Simulation summary

| Formula | Space group | Theory | Remark | Result |
|---|---|---|---|---|
| NaKSeS | P3m1 | DFT-r2SCAN | doubtful: two programs disagree under PBEsol | directionally averaged hole effective mass (harmonic mean) 1.273 m₀ |
| NaICl2 | #15 | DFT (LDA) | doubtful | directionally averaged hole effective mass (harmonic mean) 1.480 m₀ |
| Al2BaSe4 | #40 | DFT-PBEsol | - | directionally averaged hole effective mass (harmonic mean) 0.568 m₀ |
| ordered HgBr0.75Cl0.75I0.5 | #42 | DFT (LDA) | - | directionally averaged hole effective mass (harmonic mean) 0.501 m₀; maximum phonon frequency at Γ (simulation cell) 242.4 cm-1 |